Calculated properties

Task: estimate the r2SCAN+rVV10 result for the reaction N-Ta(NtBu)(NEt2)2* + NH3 + NH3 → N-Ta(NtBu)(NH2)(NEt2)* + HNEt2 + NH3 (co-reactant's ligand exchange; following N-H* + Ta(NtBu)(NEt2)3 → N-Ta(NtBu)(NEt2)2* + HNEt2; the grafted Ta is bonded to one NH of the surface) on β-Si3N4(0001) with respective NH2 and NH surface densities of 6.0 and 6.0 nm⁻² (periodic cell with a 1.50 nm² cross section) (remark: charges from the smooth valence density).
Answer: Bader charge of the reacting Ta atom at the transition state 2.51 e